Calculated properties

Formula  Symmetry  System  Theory  Typical Pt–Pt NN distance [Å]  Typical separation of Pt from its nearest Al neighbour [Å]  Typical Al–Al NN distance [Å]
AlPt  P2_13, No. 198  randomly located platinum vacancy defects (V_Pt), concentration 12% on the platinum sublattice, 6.2 per 100 sites overall  PBEsol  2.96  2.54  2.95